Computed values

Calculations on a pair made of Zr on the Al site and Y on the Al site in alpha-Al₂O₃ (charge -1, spin 1, about C1 symmetry, nucleus: O with 2 Al at 1.73 to 1.81 Å, 1 Y at 2.10 Å and 1 Zr at 2.14 Å, 2.14 Å from the atom with the most spin) with HSE06 yield an isotropic part of the ¹⁷O hyperfine tensor of 3.25 MHz, a ¹⁷O anisotropic HFCC A_aniso (A∥ = A_iso + 2A_aniso) of 1.53 MHz, an electric quadrupole interaction constant eQV_zz/h of O-17 of -2.55 MHz, a ηQ of 0.84, a N↑ − N↓ in the atom's Voronoi cell of 0.082 electrons and a s contribution to the site's PAW-sphere spin magnetisation of -0.001 electrons.
With DD-PBE0 on HSE06 geometries, we obtain for F on O's site next to In on Hf's site in monoclinic HfO2 (P21/c) (charge +1, spin 1/2, on the O site with 3 Hf at a mean 2.08 Å, about C1 symmetry, nucleus: O with 2 Hf at 2.14 to 2.26 Å and 1 In at 2.20 Å, with the most spin) an isotropic part of the ¹⁷O hyperfine tensor of -44.5 MHz, a ¹⁷O anisotropic HFCC A_aniso (A∥ = A_iso + 2A_aniso) of -121 MHz, an electric quadrupole interaction constant eQV_zz/h of O-17 of -13.7 MHz and a N↑ − N↓ in the atom's Voronoi cell of 0.817 electrons.
With r2SCAN on HSE06 geometries, we obtain for Cr on the Zr site in monoclinic ZrO₂ (charge +1, spin 1/2, about C1 symmetry, nucleus: O with 1 Cr at 1.78 Å and 2 Zr at 2.16 to 2.21 Å, 1.78 Å from the atom with the most spin) (remark: in a test radical the isotropic part was over 25% off the all-electron value) an isotropic part of the ¹⁷O hyperfine tensor of -0.41 MHz and a ¹⁷O anisotropic HFCC A_aniso (A∥ = A_iso + 2A_aniso) of -11.7 MHz.